Simulation summary

| formula | case | method | sphere-integrated magnetic moment on the TiCl fragment after 7.38 fs [Bohr magnetons] | sphere-integrated magnetic moment on the TiCl fragment after 14.93 fs [Bohr magnetons] | sphere-integrated magnetic moment on the TiCl fragment after 22.81 fs [Bohr magnetons] | sphere-integrated magnetic moment on the TiCl fragment after 31.3 fs [Bohr magnetons] | sphere-integrated magnetic moment on the TiCl fragment after 42.47 fs [Bohr magnetons] | sphere-integrated magnetic moment on the TiCl fragment after 56.11 fs [Bohr magnetons] |
|---|---|---|---|---|---|---|---|---|
| chlorinated rutile TiO2(110), with 2.6 terminal Cl and 2.6 bridging Cl per nm² | recoil ejection of TiCl from the surface, one run with TiCl recoiling as a unit at an initial 23.34 eV along the outward normal, bound to the surface by 5 Ti–O bonds, its Ti starting 2.21 Å below the uppermost atom, 1.15 nm² supercell at 0 K | r²SCAN molecular dynamics | 0.00 | 0.00 | 0.00 | 1.04 | 1.21 | 1.52 |